Task: estimate the r2SCAN+rVV10//PBE0-D3(BJ) result for the gas-phase reaction Al(EtCp)I2 → Al(EtCp)I + I (remark: not checked against measurements).
Answer: ΔH$_{r}$(T = 298 K) 301.3 kJ/mol

Q: What does PBE0-D3(BJ) give for the gas-phase reaction AsH2(OiPr) → AsH3 + Me2CO (remark: not checked against measurements)?
A: The 298 K reaction enthalpy is 25.2 kJ/mol and the entropy of reaction at 298 K and 1 bar is 160 J/(mol K).

Q: What does ωB97M-V//ωB97X-D3(BJ) give for the abstraction reaction Al(CH$_{3}$)$_{3}$ + CH$_{3}$ → Al(CH$_{2}$)(CH$_{3}$)$_{2}$ + CH$_{4}$ in the gas phase?
A: The ΔH$_{r}$(T = 298 K) is -28.1 kJ/mol, the molar Gibbs energy change on reaction at 100 °C and a pressure of 1 bar is -28.2 kJ/mol, the molar Gibbs energy change on reaction at 200 °C and a pressure of 1 bar is -28.4 kJ/mol, the molar Gibbs energy change on reaction at 300 °C and a pressure of 1 bar is -28.6 kJ/mol and the molar Gibbs energy change on reaction at 400 °C and a pressure of 1 bar is -28.8 kJ/mol.

Q: What does PBE0-D3(BJ) give for the gas-phase reaction Al(CH3)3 → Al(CH2)(CH3) + CH4 (remark: not checked against measurements)?
A: The ΔH$_{r}$(T = 298 K) is 262.9 kJ/mol and the entropy of reaction at 298 K and 1 bar is 130 J/(mol K).